crystal & case & method & remark & minimum principal component of the elastic dipole tensor, charge state -1, Fermi level at the valence band maximum (positive for expansion) [eV] & intermediate principal double-force moment of the defect (elastic dipole, positive = expansive), charge -1, Fermi level at the top of the valence band [eV] & largest elastic dipole eigenvalue at charge -1, Fermi energy at the valence-band maximum (positive if the lattice expands) [eV] \\
\hline
3C-gallium phosphide & complex formed by substitutional Te on the P site and a Ga vacancy defect, energetically preferred configuration in each charge state & DD-r2SCAN & not checked against measurements & -2.6 & 1.4 & 4.0 \\